Q: What does r2SCAN give for alpha-AuTi (for T = 600 K) (remark: metallic, and in good metals electrons carry most of the heat; by r2SCAN, their part is 46 W/(m K) at 300 K; the lattice part leaves out scattering by electrons, so may be too high)?
A: The phonon thermal conductivity in the a direction inside one 100 nm grain is 3.9 W/m·K, the b-axis lattice thermal conductivity of a single 100 nm grain is 3.9 W/m·K and the c-axis κ$_{ph}$ within one 100 nm crystallite is 2.6 W/m·K.